First-principles data

Sc_Ca in Ca₂Ti₃O₈ (C2/m) (1 in 8) was studied in r2SCAN (remark: doubtful), where its M_tot per cell equals 0.401 Bohr magnetons and its max. atomic spin moment ms equals 0.027 Bohr magnetons.
Within PBEsol, neutral Fᵢ in Cs₂CoS₂F (P3̄m1) (24-atom cell) is found to have a M_tot per cell of 1 Bohr magnetons and a max. atomic spin moment ms of 0.120 Bohr magnetons.
Cd_Cu in CuCrO₂ (Cmcm) (1 in 8) was studied in WC (remark: doubtful), where its M_tot per cell equals 0.011 Bohr magnetons and its max. atomic spin moment ms equals 2.624 Bohr magnetons.
Within WC, neutral V_As (site 4 of 4) in Ga₂Al₃PAs₄ (R3m) (70-atom cell) is found to have a M_tot per cell of 1 Bohr magnetons and a max. atomic spin moment ms of 0.145 Bohr magnetons.
Zr_Al in chalcopyrite AgAlSe₂ (I4̄2d) (1 in 10) was studied in PBEsol, where its M_tot per cell equals 0.926 Bohr magnetons and its max. atomic spin moment ms equals 0.494 Bohr magnetons.
Within PBEsol, neutral V_I in Cs₃Au₂I (P4/mmm) (24-atom cell) (remark: doubtful) is found to have a M_tot per cell of 0.306 Bohr magnetons and a max. atomic spin moment ms of 0.003 Bohr magnetons.
V substituting for Ti (13-fold site) in Ti4Rh3Co (P4/mmm) (1 in 16) was studied in r2SCAN+rVV10 (remark: doubtful), where its M_tot per cell equals 4.912 Bohr magnetons.
Within PBEsol, neutral Nᵢ in La₃Si₂N₃O₄ (I4̄m2) (60-atom cell) is found to have a M_tot per cell of 1 Bohr magnetons and a max. atomic spin moment ms of 0.187 Bohr magnetons.